Calculations on In2GaAs2Sb in Cm (+1.6% biaxial strain in the (100) plane, other dimensions held) with PET-OMat-S (machine-learned potential) yield a strain energy Es of 5.100 meV/atom and an avg. in-plane stress (+ = tension) of 1.654 GPa. With DFT-PBEsol, we obtain for TaCoAl10 in R-3 (-2.4% biaxial strain in the (0001) plane, other dimensions held) a calculated band gap Eg of 0.00 eV.